{"formula": "bare Ru(0001) versus bare amorphous HfO2", "case": "initial uptake of bis(ethylcyclopentadienyl)ruthenium with no inhibitor, precursor at 10 Pa", "xc": "transition-state theory on r2SCAN+rVV10 (no better than guessing on published processes)", "remark": "this method missed its lab check on sticking probabilities; first steps on ideal surfaces, not a film's selectivity; one patch of a glass that a learned potential made; this approach missed its lab check on selectivity; uptake on Ru(0001) may be too high; uptake on bare HfO2 may be too low", "uptake rate ratio, Ru(0001) versus bare HfO2 (log10), at 350 °C": 12.4}